Simulation summary

When β-strontium disilicide(110) in I4₁/amd (t_film = 7.9 Å) is calculated with GGA-PBE, the DOS within ~0.2 eV of E_F is 0.488 states/eV per atom.
We ran GGA-PBEsol on Ti incorporated on the Al sublattice in GaAlAsSb in P3m1 (1 of 9 replaced) and found that its length of lattice vector a is 4.177 Å, its lattice parameter c is 6.904 Å, its average bond length at the dopant site (4 nearest neighbors) is 2.599 Å and its relative change in mean atomic volume is 0.287 %.
When Bi incorporated on the Y sublattice in LaYAl₂O₆ in R32 (1 of 4 replaced) is calculated with HSE06@PBE, the calculated largest gap near E_F is 5.488 eV and the calculated ε(lowest unoccupied) − ε(highest occupied) is 5.488 eV.
We ran GGA-PBEsol on a neutral C-site vacancy (site 2 of 3) in HfTi₅C₃N₃ in Pm (supercell size: 24 atoms) and found that its DOS within ~0.4 eV of E_F is 0.343 states/eV per atom.
We ran vdW-DF on a neutral Se-site vacancy (site 1 of 4) in SnSSe in P3m1 (vs. pure elements, 36 atoms/cell) (remark: doubtful: it includes the strain energy of another functional's geometry) and found that its defect formation energy is 0.8 eV.
When ZrTiN₂(100) in C2/m (t_film = 13.3 Å) is calculated with GGA-PBE, the E_surf is 1.2 J m-2.
We ran GGA-PBE on Al substituting for Si (site 4 of 4) in GeSi2N4 in Pm (1 in 8) and found that its substitutional energy is 1.1 eV.
We ran PET-OMat-S (machine-learned potential) on Ti4Ni4SnGeSi2 in Pm and found that its cell volume per atom is 14 A^3/atom.
When neutral Se on the Te site in MoSeTe in P6̄m2 (24-atom supercell at -0.75% equibiaxial strain parallel to (0001), pure elements as reservoirs) is calculated with rev-vdW-DF2, the defect formation energy is -0.8 eV.
When neutral Si on the Ta site (10-fold site) in Ta₃GeSi₅ in C2 (vs. pure elements, 27 atoms/cell) is calculated with PET-OMat-S (machine-learned potential), the defect formation energy is 4.1 eV.
We ran SCAN on La₃AgSiS₇ in P6₃ and found that its hole eff. mass (directional harmonic avg.) is 1.273 m_e.
When a 2D sheet of MnFeP₂Te₆ in R3 (1 ML) is calculated with rVV10, the E_vac − E_F is 4.7 eV.
When Sn3GeSi2N8 in Pm is calculated with PBE0@PBE, the calculated band-gap energy is 3.2 eV.
When B2 ScAg in Pm3̄m is calculated with DFT-LDA, the DOS within ~0.2 eV of E_F is 0.877 states/eV per atom and the average band velocity magnitude at E_F is 4.192 10⁵ m/s.
We ran DFT-LDA on Pt₂GeSi(010) in P2₁/m (t_film = 7.3 Å) and found that its calculated band-gap energy is 0.0 eV.
We ran GGA-PBEsol on cadmium germanium nitride(112̄0) in P3m1 (t_film = 9.9 Å) and found that its mean distance to the closest neighbouring atom is 1.910 Å, its extent of the slab's atomic coordinates along the surface normal is 9.014 Å and its minimum nearest-neighbour distance is 1.744 Å.
When a neutral Ga-site vacancy in Mn₂GaAl₂Ge in P4mm (vs. pure elements, 24 atoms/cell) is calculated with GGA-PBE, the defect formation energy is 2.3 eV.
We ran PBE+rVV10L on MnRhP₄(110) in P2/m (t_film = 9.7 Å) and found that its DOS within ~0.2 eV of E_F is 0.469 states/eV per atom, its spin polarization P close to the Fermi level is -14.25 % and its maximum local spin moment is 0.688 μB.
When CoAuZn₂ in P4/mmm is calculated with GGA-PBE, the length of lattice vector a is 3.096 Å, the lattice parameter c is 5.825 Å, the ρ is 11.50 g/cc, the mean distance to the closest neighbouring atom is 2.585 Å and the minimum nearest-neighbour distance is 2.536 Å.
When a 2D sheet of In₂SbBi in P4mm (1 ML) is calculated with rVV10 (remark: doubtful), the E_vac − E_F is 4.2 eV.
When neutral Cu at an interstitial site in In₂GaSb₃ in P3m1 (vs. pure elements, 24 atoms/cell) is calculated with GGA-PBE (remark: doubtful: it includes the strain energy of another functional's geometry), the defect formation energy is 1.8 eV.
We ran PET-OMat-S (machine-learned potential) on neutral H at an interstitial site in rosiaite-type lead metaantimonate (vs. pure elements, 27 atoms/cell) and found that its defect formation energy is 0.3 eV.
We ran GGA-PBE on Ti substituting for Ta in KTaO3 in Pm-3m (1 in 8) (remark: doubtful) and found that its M_tot per cell is 0.320 μB and its maximum local spin moment is 0.025 μB.
We ran PET-OMat-S (machine-learned potential) on the (11-20) surface of LiFeN in P63mc (5.9 Å film) and found that its E_surf is 1.3 J m-2.
When WTiO₄ in Imm2 is calculated with PET-OMat-S (machine-learned potential), the lowest optical phonon frequency at Γ (imaginary shown as negative) is 109.4 cm-1.
We ran MACE-MPA-0 (machine-learned potential) on BaSrTiSnO₆ in Pmmm (remark: doubtful: the cell and its end members may not have kept one structure) and found that its mixing enthalpy with respect to P4/mmm Ba₂TiSnO₆ and P4/mmm Sr₂TiSnO₆ is 2.779 meV per atom.
When monoclinic hafnium dioxide(010) (t_film = 10.4 Å) is calculated with RPBE, the IP is 3.5 eV.
When MgSn₅O₆ in Pmm2 is calculated with rVV10, the compression modulus is 35 GPa.
When a slab cut parallel to the (112̄0) plane of CoPd (approximately 8 Å thick, with Pt on the outermost Pd sites) is calculated with GGA-PBE, the DOS within ~0.2 eV of E_F is 1.251 states/eV per atom, the spin polarization P close to the Fermi level is -82.27 % and the maximum local spin moment is 1.998 μB.
When Cd₅Se₄Te in I4̄m2 is calculated with PET-OMAD-S+D3(BJ) (machine-learned potential), the formation energy per atom is -0.4 eV atom⁻¹.
When a substitutional Ga impurity in hcp platinum (1 of 36 replaced) is calculated with r²SCAN (remark: doubtful), the DOS within ~0.4 eV of E_F is 1.347 states/eV per atom.
We ran GGA-PBEsol on a sheet of Sn2Pt2Se5S3 and found that its calculated band-gap energy is 0.7 eV.